Computed values

With r²SCAN, we obtain for Al4CO4 in Cc a minimum direct band gap in r2SCAN (starting point of the model) of 4.29 eV. Calculations on LiMn₂NaO₅ in P1̄ with r2SCAN+U yield an atomic volume of 10.4 Å^3/atom. With HSEsol, we obtain for BaPb2Cl6 in P-31m a formation enthalpy of -1.71 eV per atom. With PBE against the same mixture, we obtain for MgNi₂Zr₂ in P4/mbm (compare: mixture) a PBE energy relative to the mixture of competing phases of -13 meV atom⁻¹.